Calculated properties

r2SCAN, of the electrons alone, at long wavelengths run on Bi2S2Te in R3m finished: n_max − n_min = 0.939, index of refraction = 3.872
r2SCAN meta-GGA run on Ba3Sr4O7 in R-3m finished: ρ = 5.50 g/cm^3, ΔE vs. competing phases = 22 meV per atom, cohesive energy (E_coh) = 5.23 eV atom⁻¹
HSE06 hybrid DFT run on BaO9Ti4 in P4/n finished: magnetic moment per atom = 0.00 μB per atom
DFT (PBEsol) run on Sr11Ga4Sn3 in Fm-3m finished: ρ = 4.32 g/cm^3, ΔE vs. competing phases = 2 meV per atom, DOS at the Fermi level = 0.45 per eV per atom
r2SCAN+rVV10 run on Pt2Zn3Sn2 in P63/mmc finished: ρ = 10.91 g/cm^3, ΔE vs. competing phases = -25 meV per atom, cohesive energy (E_coh) = 3.93 eV atom⁻¹, DOS at the Fermi level = 0.25 per eV per atom
r2SCAN meta-GGA run on BaO4Y2 in Pnma finished: V/N = 15.6 Å^3/atom
r2SCAN0 run on BaPbO3 in Imma finished: heat of formation = -1.88 eV atom⁻¹
r2SCAN with the coupling to phonons run on LaZn5 in P6/mmm finished: Sommerfeld coefficient γ (r2SCAN, SOC-corrected where applicable) = 7.92 mJ/(mol K²)